Calculated properties

- α-In2Se3-like In2S3 homobilayer in AcBbA BcCaB registry (bottom layer tetrahedral side up, top layer tetrahedral side down), under a vertical pressure of 8 GPa, sites lettered from the bottom, anions in capitals: rev-vdW-DF2 (remark: not checked against measurements; a layer's own planes slip at some shifts, so it may keep its form only by symmetry) valence-band maximum (VBM) vs. vacuum above the slab -7.246 eV, E_CBM − E_vac (top side) -6.291 eV